amorphous In-Ga-Zn oxide (In:Ga:Zn = 1:3:6), Zn atom (bonded to 4 O; 3.76 Å from the defect) at an O vacancy holding two H (charge 0; as two H on metals; the missing O was bonded to 1 Ga and 3 Zn; nearest metals Ga at 1.6 Å, Zn at 2.1 Å, Zn at 2.2 Å, Zn at 2.7 Å and Zn at 3.4 Å)
functional: r²SCAN
remark: not checked against measurements; a learned potential made the glass; with the core hole its sign may differ
initial-state Zn 1s binding energy relative to the average for zinc in the defect-free film: 0.10 eV
defect-induced initial-state shift in the Zn 1s binding energy of the same atom: 0.08 eV

amorphous Ga-Zn oxide (Ga:Zn = 1:5), Zn atom (bonded to 4 O; 2.57 Å from the defect) (the lower in shift of 2 such) at interstitial H (charge +1; as a hydroxyl; nearest metals Zn at 2.3 Å, Zn at 2.3 Å, Zn at 2.5 Å, Zn at 2.6 Å and Zn at 2.6 Å)
functional: r²SCAN
remark: not checked against measurements; a learned potential made the glass; without the cell's charged background, about 0.2 eV higher per unit of positive charge; with the core hole its sign may differ
initial-state Zn 1s binding energy relative to the average for zinc in the defect-free film: 0.28 eV
defect-induced initial-state shift in the Zn 1s binding energy of the same atom: 0.13 eV

a-InGaZnO (In:Ga:Zn = 5:1:3), Zn atom (bonded to 4 O; to 5 O without the defect; 2.27 Å from the defect) at an O vacancy (charge +2; the missing O was bonded to 1 In and 3 Zn; nearest metals Zn at 2.2 Å, In at 2.2 Å, Zn at 2.3 Å, Zn at 2.3 Å and In at 2.8 Å)
functional: r²SCAN
remark: not checked against measurements; a learned potential made the glass; without the cell's charged background, about 0.2 eV higher per unit of positive charge; with the core hole its sign may differ
initial-state Zn 1s binding energy relative to the average for zinc in the defect-free film: 0.22 eV
defect-induced initial-state shift in the Zn 1s binding energy of the same atom: 0.21 eV

amorphous GaZnO_x (Ga/Zn = 1/2), Zn atom (bonded to 4 O; 3.67 Å from the defect) at an O vacancy holding one H (charge +1; as H on metal; the missing O was bonded to 1 Ga and 3 Zn; nearest metals Ga at 1.7 Å, Zn at 2.2 Å, Zn at 2.3 Å, Zn at 2.6 Å and Zn at 3.4 Å)
functional: r²SCAN
remark: not checked against measurements; a learned potential made the glass; without the cell's charged background, about 0.2 eV higher per unit of positive charge; with the core hole its sign may differ
initial-state Zn 1s binding energy relative to the average for zinc in the defect-free film: -0.09 eV
defect-induced initial-state shift in the Zn 1s binding energy of the same atom: 0.01 eV

amorphous In-Ga-Zn oxide (In:Ga:Zn = 5:1:6), Zn atom (neighbours O at 2.00, 2.01, 2.09 and 2.21 Å; H at 1.71 Å; nearest metal Zn at 2.85 Å; 1.71 Å from the defect) at interstitial H (charge -1; as H on metal; nearest metals Zn at 1.7 Å, In at 1.9 Å, Zn at 2.2 Å, Zn at 3.3 Å and Zn at 3.3 Å)
functional: r²SCAN
remark: not checked against measurements; a learned potential made the glass; usually not the lowest form at this charge; without the cell's charged background, about 0.2 eV higher per unit of positive charge; with the core hole its sign may differ
initial-state Zn 1s binding energy relative to the average for zinc in the defect-free film: 0.33 eV
defect-induced initial-state shift in the Zn 1s binding energy of the same atom: -0.57 eV

amorphous InZnO_x (In/Zn = 1/5), Zn atom (bonded to 4 O; 3.66 Å from the defect) at an O vacancy (charge +2; the missing O was bonded to 2 In and 2 Zn; nearest metals In at 2.4 Å, In at 2.5 Å, Zn at 2.6 Å, Zn at 2.6 Å and Zn at 3.4 Å)
functional: r²SCAN
remark: not checked against measurements; a learned potential made the glass; without the cell's charged background, about 0.2 eV higher per unit of positive charge; with the core hole its sign may differ
initial-state Zn 1s binding energy relative to the average for zinc in the defect-free film: -0.17 eV
defect-induced initial-state shift in the Zn 1s binding energy of the same atom: 0.02 eV